Computed values

As2TeSe2 (Cm)
functional: r2SCAN+D4
mass density: 4.90 g cm⁻³
E_compound − E_competing phases: 50 meV atom⁻¹

CaCu5-type EuCu5
functional: r2SCAN
bulk modulus K: 102 GPa

RbScO2 (R-3m)
functional: r2SCAN
mass density: 4.60 g cm⁻³
E_compound − E_competing phases: -39 meV atom⁻¹
cohesive energy Ec: 5.55 eV per atom

LiSr2FeN2 (P4_2/mnm)
functional: r2SCAN
formation energy per atom: -0.6 eV per atom

LaAg3F12 (R3)
functional: r2SCAN
mass density: 4.59 g cm⁻³
E_compound − E_competing phases: 29 meV atom⁻¹

Li9Sn2Si (Pm)
functional: a learned potential, on a structure that the potential relaxed and DFT didn't
volume of the MLFF-optimized structure without DFT optimization: 16.51 Å³ per atom
ΔEf with both energy and relaxation from an ML potential instead of DFT: -0.371 eV per atom
energy relative to competing phases from a machine-learning potential, on a geometry optimized with the potential but not with DFT: 10 meV atom⁻¹

Ba2AsP5 (P1)
functional: HSE06
calculated bandgap energy: 0.4 eV

RaBaTe2 (R-3m)
functional: r2SCAN+rVV10
average volume per atom: 45 Å³ per atom

CaBe2(BO3)2 (P-1)
functional: r2SCAN+rVV10
average volume per atom: 9 Å³ per atom

CsTlCl3 (Fm-3m)
functional: rev-vdW-DF2
net magnetization: 0.0 μ_B/atom

LiCuMnS2 (Fdd2)
functional: HSE06
formation energy per atom: -1.0 eV per atom

Ba2P2TeS5 (P-1)
functional: r2SCAN+rVV10
remark: the crystal is unstable
ΔE_rxn for S(s) loss: 0.19 eV per S atom